DFT results

Crystal & Space group & Theory & Remark & Mixing energy relative to GeO$_2$ and GeSe$_2$ in the P3121 structure [meV/atom] \\
\hline
Ge$_3$Se$_5$O & No. 1 & DFT-LDA & doubtful: it includes the strain energy of another functional's geometry & 39.68 \\